First-principles data

compound  symmetry  system  functional  remark  total spin magnetic moment of the cell [μ_B]  maximum site-projected spin moment [μ_B]
SbSeI  Pnma  Te substituting for I, 12.5% Te  PBE+D3(BJ)  -  0.998  0.311
rhombohedral lithium chloride  R-3m  neutral point defect Cu_i, +1% biaxial strain in the (111) plane, 32-atom supercell  MS2  -  1  0.187
GeSi3  P3m1  As substituting for Ge (next to 1 Ge and 3 Si), 1 in 9  PBE0  doubtful  0.500  0.020
orthorhombic ordered Sn0.125Si0.875  Cmm2  neutral point defect Cu_i, periodic cell with 24 atoms  HSEsol  doubtful  0.007  0.000
rhombohedral MgCdSSe  R3m  point defect As_S, 1-in-7 replacement  vdW-DF-C09  -  1  0.535
Si3H  -  neutral point defect V_Si (site 3 of 3) in a sheet, periodic cell with 32 atoms  RPBE  doubtful  0.200  0.013
orthorhombic ScHO2  Cmc21  point defect N_O (3-fold site), doped with 25% nitrogen  rev-vdW-DF2  -  1  0.571
trigonal HfSiC2  P3m1  point defect Nb_Hf (site 3 of 3), 1-in-12 replacement  DFT-PBEsol  -  0.990  0.078
monoclinic Pb3ZrTi2O9  Pm  point defect Nb_Ti (5-fold site), 1-in-4 replacement  DFT-HSE06  doubtful  0.009  0.012
hexagonal YLuCl6  P-6  neutral point defect Y_i, periodic cell with 24 atoms  DFT-PBEsol  doubtful: it relaxed to a cell whose proportions differ from the given one's by over 8%  1.519  0.595
monoclinic yttrium orthoniobate  P2/c  point defect N_O (4-fold site), doped with 6.25% nitrogen  DFT-PBEsol  -  1  0.455
beta-trisilicon tetranitride  P63/m  point defect C_N (site 2 of 2), doped with 12.5% carbon  DFT-r2SCAN  doubtful  0.111  0.051
LiNO3  R-3c  neutral N vacancy, 40-atom cell  DFT-PBEsol  -  1  0.340
hexagonal cadmium(II) telluride  -  neutral point defect V_Cd, periodic cell with 36 atoms  revPBE+D3(BJ)  -  0.000  0.000
triclinic Al3InP2Sb2  P1  neutral point defect V_P (next to 2 Al and 2 In), periodic cell with 32 atoms  DFT-PBEsol  doubtful  0.262  0.040
monoclinic YScGa4N6  Cm  point defect Zn_Ga (site 2 of 2), doped with 12.5% zinc  DFT-PBEsol  doubtful: the moment doesn't fit the electron count, so bands are partly filled on this k-mesh  0.882  0.168
monoclinic ordered W0.5Mo0.5O3  Pm  neutral point defect V_O (site 6 of 6), periodic cell with 32 atoms  r2SCAN+rVV10  doubtful  0.222  0.022
YSc3In2N6  Pmm2  neutral Sc vacancy (site 1 of 3), 24-atom cell  DFT-PBE  doubtful  0.435  0.167
rhombohedral NaCrSe2  R-3m  point defect Ca_Na, 1-in-7 replacement  DFT (LDA)  doubtful: the moment doesn't fit the electron count, so bands are partly filled on this k-mesh  20.89  2.759
YLuO3  P3m1  Zr substituting for Y, 1 in 6  DFT-PBE  doubtful  0.875  0.355
trigonal ordered In0.25Al0.75N  P3m1  point defect Si_Al (site 1 of 3), 1-in-12 replacement  DFT-r2SCAN  doubtful  0.125  0.016
B6As  R-3m  neutral As vacancy, 28-atom cell  DFT-PBE  -  0.967  0.074
trigonal InGaPAs  P3m1  point defect Pb_In, 1-in-9 replacement  DFT-PBEsol  doubtful  0.248  0.027
cubic lithium zinc phosphide  F-43m  neutral point defect P_Zn, periodic cell with 24 atoms  DFT-PBE  doubtful  0.259  0.029